Calculated properties

| crystal | symmetry | system | theory | result |
|---|---|---|---|---|
| orthorhombic ordered In0.8Al0.2P0.2As0.8 | No. 44 | +1% [100] uniaxial strain | HSEsol | calculated band gap 0.98 eV |
| trigonal SrPtWO6 | No. 149 | - | DFT (r2SCAN) | atomic volume 14.1 A^3/atom |
| rhombohedral Mg2Cu3Sb | No. 166 | - | DFT (r2SCAN) | atomic volume 16.3 A^3/atom |
| ScZrSnC | P63mc | - | DFT (PBEsol) | frequency of the lowest Γ-point optical mode (negative values denote imaginary frequencies) 62.02 cm^-1; basal-plane ρ_e-ph at 300 K 10.46 micro-ohm cm; ρ_ph(300 K) along c 149.5 micro-ohm cm; electron-phonon coupling strength λ 0.178; electron mean free path (EMFP) at 300 K 14.78 nm |
| monoclinic CaC2N2Se2 | No. 15 | - | hybrid DFT (HSE06) | shortest bond length from N to its first coordination sphere 1.171 Å; maximum first-shell bond length around nitrogen 1.171 Å |
| KNaOsO4 | I-4 | - | WC | E_f -1.43 eV per atom |
| rhombohedral Ba3La4O9 | No. 146 | - | SevenNet-l3i5 (machine-learned potential) | E_f -3.07 eV per atom |
| hexagonal BaCdCu | No. 187 | - | DFT (PBEsol) | average DOS within approximately ±0.2 eV of the Fermi level 0.650 states/eV per atom; average v_F 5.492 10⁵ m/s; Voigt–Reuss–Hill shear modulus 9.86 GPa; Hill-averaged Young's modulus 27.09 GPa; second-order elastic constant C11 57.23 GPa; second-order elastic constant C12 43.81 GPa |